Simulation summary

crystal	space group	functional	magnetic moment per atom [Bohr magnetons per atom]
K2AgP4O12	Cc	r2SCAN meta-GGA	0.05